compound	symmetry	case	functional	result
In2PtLi	Fm-3m	-	PBE	cell parameter a 6.609 Å; volumetric mass density 9.931 g/cc; average nearest-neighbor distance ⟨dNN⟩ 2.862 Å
wurtzite beryllium telluride	P63mc	(0001) plane strained biaxially by +0.75%	GFN1-xTB (tight binding)	volume per atom 21.7 Å3/atom
Nb3WO8	Cmmm	-1% biaxial strain in the (010) plane	PBEsol	volume per atom 11.3 Å3/atom
MoTiS2Te2	-	sheet	r2SCAN+rVV10	density of states within about 0.2 eV of the Fermi energy 0.789 states/eV per atom